Simulation summary

Formula & System & Theory & Remark & Result \\
\hline
amorphous indium gallium oxide with an atomic In:Ga ratio of 1:5 & Ga atom (bonded to 4 O; to 5 O without the defect; 3.80 Å from the defect) at an O vacancy holding one H (charge +1; as H on metal; the missing O was bonded to 1 In and 2 Ga; nearest metals Ga at 1.8 Å, In at 2.3 Å, Ga at 3.0 Å, Ga at 3.6 Å and Ga at 3.7 Å) & DFT (r2SCAN) & such values missed their lab check; a learned potential made the glass; includes a lasting rearrangement of the glass & ⁷¹Ga C_Q -15.1 MHz; quadrupolar asymmetry 0.62 \\
the aqueous cleavage of the Si-O bond of SiF3-OZr(OH)3 (a cluster model of a silicate of Zr) by water (helped by H3PO4) & 3 further explicit waters, etchant at 1 mol/L, an alternative to the lowest path found, associative path & ωB97M-V/SMD//B3LYP-D4 & this method missed its lab check; the metal has fewer neighbors than in many solids, so may react far more easily than its film; the metal may hold too few waters; forms with a further bridge, which can be much lower, were left out & Gibbs free energy of activation ΔG‡ at 25 °C for the greatest climb from the reactants or any previously reached minimum 50.1 kJ/mol \\
aluminum nitride & Ca_Al–Y_Al center, charge +1, spin 1, about Cs symmetry, nucleus: Al with 4 N at 1.85 to 1.90 Å, 1.9 Å from the atom with the most spin, mean of 2 alike & hybrid DFT (HSE06) & the isotropic part lacks core polarization & principal ²⁷Al hyperfine coupling of smallest magnitude -13.3 MHz; intermediate-magnitude principal value of the ²⁷Al hyperfine tensor -14.3 MHz; principal ²⁷Al hyperfine coupling of largest magnitude -14.6 MHz \\
bare GaAs (110) substrate & F atom (bonded to B; F-B 1.38 Å; one of 2 alike) of intact adsorbed BF3, coverage 0.74 per nm² & HSE06 ΔSCF on r2SCAN+rVV10 geometries & not checked against measurements & F 1s binding energy minus that of F bonded to B in gaseous BF3 -3.97 eV \\